When a neutral titanium vacancy (VTi) in Ti2Pd5 (P-1) (28-atom cell, Pd-rich) is calculated with PET-MAD-S 1.6 (machine-learned potential), the formation energy is 0.47 eV.

We ran TPSSh on In2TeS5 (P1) and found that its theoretical band gap is 2.56 eV.